Formula	Space group	System	Method	Result
tetragonal Ca1 Ru2 Si2 Y1	P4mm, No. 99	99Ru Mössbauer spectrum	r²SCAN	isomer shift against Ru metal (Ru) -0.30 mm/s; quadrupole coupling (Ru) 0.67 mm/s; field gradient Vzz (Ru) 8.61 ×10²¹ V/m²; field gradient's asymmetry (Ru) 0.13
Sc6RuAs2	P-62m	99Ru Mössbauer spectrum	r²SCAN	isomer shift against Ru metal (Ru) 0.33 mm/s; quadrupole coupling (Ru) 0.58 mm/s; field gradient Vzz (Ru) 7.50 ×10²¹ V/m²; field gradient's asymmetry (Ru) 0.23
orthorhombic N1 Ru1 Zr3	Cmcm, No. 63	99Ru Mössbauer spectrum	r²SCAN	isomer shift against Ru metal (Ru) 0.16 mm/s; quadrupole coupling (Ru) 0.55 mm/s; field gradient Vzz (Ru) 7.08 ×10²¹ V/m²; field gradient's asymmetry (Ru) 0.79
TaMnRuGe	F-43m	99Ru Mössbauer spectrum	r²SCAN	isomer shift against Ru metal (Ru) -0.33 mm/s; quadrupole coupling (Ru) 0.00 mm/s
cubic Mn4 Nb1 Ru1	F-43m, No. 216	99Ru Mössbauer spectrum	r²SCAN	isomer shift against Ru metal (Ru) -0.17 mm/s; quadrupole coupling (Ru) -0.07 mm/s; field gradient Vzz (Ru) -0.96 ×10²¹ V/m²; field gradient's asymmetry (Ru) 0.00
BiRuO4	Cmcm	99Ru Mössbauer spectrum	r²SCAN	isomer shift against Ru metal (Ru) 0.04 mm/s; quadrupole coupling (Ru) 0.16 mm/s; field gradient Vzz (Ru) 2.11 ×10²¹ V/m²; field gradient's asymmetry (Ru) 0.35
tetragonal As2 Ca1 Ni1 Ru1	I-4m2, No. 119	99Ru Mössbauer spectrum	r²SCAN	isomer shift against Ru metal (Ru) -0.46 mm/s; quadrupole coupling (Ru) -0.02 mm/s; field gradient Vzz (Ru) -0.21 ×10²¹ V/m²; field gradient's asymmetry (Ru) 0.00
CrCoRu	P21/m	99Ru Mössbauer spectrum	r²SCAN	isomer shift against Ru metal (Ru) 0.07 mm/s; quadrupole coupling (Ru) 0.16 mm/s; field gradient Vzz (Ru) 2.08 ×10²¹ V/m²; field gradient's asymmetry (Ru) 0.50
monoclinic Gd2 Li1 O6 Ru1	P2_1/c, No. 14	99Ru Mössbauer spectrum	r²SCAN	isomer shift against Ru metal (Ru) 0.09 mm/s; quadrupole coupling (Ru) 0.14 mm/s; field gradient Vzz (Ru) 1.86 ×10²¹ V/m²; field gradient's asymmetry (Ru) 0.44
rhombohedral H6 Li4 Ru1	R-3c, No. 167	99Ru Mössbauer spectrum	r²SCAN	isomer shift against Ru metal (Ru) -0.22 mm/s; quadrupole coupling (Ru) 0.14 mm/s; field gradient Vzz (Ru) 1.76 ×10²¹ V/m²; field gradient's asymmetry (Ru) 0.00
orthorhombic Gd3 Ru1	Pnma, No. 62	99Ru Mössbauer spectrum	r²SCAN	isomer shift against Ru metal (Ru) 0.28 mm/s; quadrupole coupling (Ru) 0.46 mm/s; field gradient Vzz (Ru) 5.90 ×10²¹ V/m²; field gradient's asymmetry (Ru) 0.73
rhombohedral Ca1 Ni2 O6 Ru1	R3, No. 146	99Ru Mössbauer spectrum	r²SCAN	isomer shift against Ru metal (Ru) 0.04 mm/s; quadrupole coupling (Ru) -0.25 mm/s; field gradient Vzz (Ru) -3.28 ×10²¹ V/m²; field gradient's asymmetry (Ru) 0.80
trigonal Bi1 In1 O6 Ru1	P-31c, No. 163	99Ru Mössbauer spectrum	r²SCAN	isomer shift against Ru metal (Ru) 0.12 mm/s; quadrupole coupling (Ru) 0.02 mm/s; field gradient Vzz (Ru) 0.28 ×10²¹ V/m²; field gradient's asymmetry (Ru) 0.00
trigonal Co1 Ge1 O6 Ru1	P-31c, No. 163	99Ru Mössbauer spectrum	r²SCAN	isomer shift against Ru metal (Ru) 0.18 mm/s; quadrupole coupling (Ru) 0.36 mm/s; field gradient Vzz (Ru) 4.61 ×10²¹ V/m²; field gradient's asymmetry (Ru) 0.00
V2WRu	P4/mmm	99Ru Mössbauer spectrum	r²SCAN	isomer shift against Ru metal (Ru) 0.11 mm/s; quadrupole coupling (Ru) 0.51 mm/s; field gradient Vzz (Ru) 6.55 ×10²¹ V/m²; field gradient's asymmetry (Ru) 0.00
monoclinic Ni1 Pt8 Ru2	C2/m, No. 12	99Ru Mössbauer spectrum	r²SCAN	isomer shift against Ru metal (Ru) -0.30 mm/s; quadrupole coupling (Ru) -0.03 mm/s; field gradient Vzz (Ru) -0.32 ×10²¹ V/m²; field gradient's asymmetry (Ru) 0.63
orthorhombic Ga2 Mg3 Ru1	Immm, No. 71	99Ru Mössbauer spectrum	r²SCAN	isomer shift against Ru metal (Ru) -0.45 mm/s; quadrupole coupling (Ru) 0.05 mm/s; field gradient Vzz (Ru) 0.60 ×10²¹ V/m²; field gradient's asymmetry (Ru) 0.43
tetragonal Ge2 Ru2 Th1	I4/mmm, No. 139	99Ru Mössbauer spectrum	r²SCAN	isomer shift against Ru metal (Ru) -0.43 mm/s; quadrupole coupling (Ru) 0.04 mm/s; field gradient Vzz (Ru) 0.55 ×10²¹ V/m²; field gradient's asymmetry (Ru) 0.00
MnNiRuSn	F-43m	99Ru Mössbauer spectrum	r²SCAN	isomer shift against Ru metal (Ru) -0.51 mm/s; quadrupole coupling (Ru) 0.00 mm/s
tetragonal As1 Ce1 O1 Ru1	P4/nmm, No. 129	99Ru Mössbauer spectrum	r²SCAN	isomer shift against Ru metal (Ru) -0.49 mm/s; quadrupole coupling (Ru) 0.41 mm/s; field gradient Vzz (Ru) 5.30 ×10²¹ V/m²; field gradient's asymmetry (Ru) 0.00
hexagonal Al3 Gd2 Ru1	P6_3/mmc, No. 194	99Ru Mössbauer spectrum	r²SCAN	isomer shift against Ru metal (Ru) -0.25 mm/s; quadrupole coupling (Ru) 0.06 mm/s; field gradient Vzz (Ru) 0.75 ×10²¹ V/m²; field gradient's asymmetry (Ru) 0.00
orthorhombic Mg1 Ru1 Sn2	Cmcm, No. 63	99Ru Mössbauer spectrum	r²SCAN	isomer shift against Ru metal (Ru) -0.60 mm/s; quadrupole coupling (Ru) 0.60 mm/s; field gradient Vzz (Ru) 7.77 ×10²¹ V/m²; field gradient's asymmetry (Ru) 0.11
tetragonal Au4 Ru1 Sc5	P4/mmm, No. 123	99Ru Mössbauer spectrum	r²SCAN	isomer shift against Ru metal (Ru) -0.11 mm/s; quadrupole coupling (Ru) 0.39 mm/s; field gradient Vzz (Ru) 5.01 ×10²¹ V/m²; field gradient's asymmetry (Ru) 0.00
tetragonal Ru2 Sn1 Ta1	I4/mmm, No. 139	99Ru Mössbauer spectrum	r²SCAN	isomer shift against Ru metal (Ru) -0.43 mm/s; quadrupole coupling (Ru) 0.10 mm/s; field gradient Vzz (Ru) 1.29 ×10²¹ V/m²; field gradient's asymmetry (Ru) 0.00